An O atom (bonded to 3 In and 1 Ga at 1.84 to 2.31 Å) in amorphous phase of InGaZnO4 (270 K/ps quench) (quenched, defect-free, sample ID 4) was studied in HSE06 on r2SCAN geometries (remark: such values missed their lab check; a learned potential made the glass), where its ¹⁷O quadrupole coupling C_Q (eQV_zz/h) equals 3.28 MHz.